Calculations on Sn3Se4Te2 [P-3m1] (on the lattice of Pt3Se4Te2) with PBEsol yield a density of states N(E) averaged over approximately EF ± 0.2 eV of 0.352 states/eV per atom. Calculations on AlIn₂Ca₃ [Cmmm, orthorhombic] (lattice fixed to that of Ca₃In₂Sn) with PBEsol yield a density of states N(E) averaged over approximately EF ± 0.2 eV of 0.455 states/eV per atom, a ħω_p (directional average) of 5.892 eV and a (ρλ)_avg over directions of 12.65 10⁻¹⁶ Ω m².